crystal	space group	case	functional	remark	highest phonon wavenumber at q = 0 (without LO–TO splitting) [cm⁻¹]
TiPd5	F-43m	-	PET-OMat-S (machine-learned potential)	without LO-TO splitting	346
CrIn2O6	P-31m, trigonal	+1.5% uniaxial strain parallel to [0001]	DFT (PBEsol)	without LO-TO splitting	731